Simulation summary

DFT-PBEsol predicts that the point defect V_{Se}× (site 2 of 5) in a sheet of Sn₃SSe₅ (pure-element reservoirs, 27-atom supercell) (remark: doubtful) has a defect formation energy of 1.34 eV.
PET-OMat-S (machine-learned potential) gives Al5InAs6 [P31m] an average volume per atom of 24.4 A^3/atom.
DFT-PBE gives trigonal Mn₂P₂As₃Cl₃ [P31m, #157] a total magnetic moment per atom of 0.86 Bohr magnetons per atom.
DFT (LDA) gives a neutral Li interstitial in trigonal Se [P3121] (under +3% of biaxial strain in the (0001) plane, 27-atom cell, from the pure elements) (remark: doubtful: it includes the strain energy of another functional's geometry) a defect formation energy of -1.07 eV.